First-principles data

compound	space group	system	method	remark	result
TaRe$_2$SnSe$_3$S$_5$	P3m1, trigonal	-	PBE	-	net magnetic moment 0.0 μB/atom
TaAsCl	P-6m2, hexagonal	P-6m2 ordering, 0% unlike pairs	PBE+D3(BJ)	-	volume 19 Å³/atom
ordered Sn$_{0.25}$Si$_{0.75}$	P-4m2, tetragonal	-	GW (G₀W₀@PBE)	-	calculated smallest direct gap 0.888 eV
NiCu$_7$In$_4$	P-3m1, trigonal	at 12 GPa	r²SCAN	-	volume 13 Å³/atom
Ba$_3$ZrTi$_2$O$_9$	P4/mmm, tetragonal	biaxially strained by +1.5% in the (100) plane	PBEsol	-	mean electron effective mass 0.64 m_e
GeTi2O6	C222	-	HSEsol	-	calculated smallest direct gap 5.279 eV
ZrTi$_2$Zn$_2$Sn$_2$	Fmmm, orthorhombic	biaxially strained by -3% in the (010) plane	r²SCAN	doubtful: the average over energy may be far from the value at the Fermi level itself, and can even change the other way	density of states within about 0.2 eV of the Fermi level 0.627 states/eV per atom
TiPtSi	F-43m, cubic	at 16 GPa	r²SCAN	-	calculated smallest direct gap 2.114 eV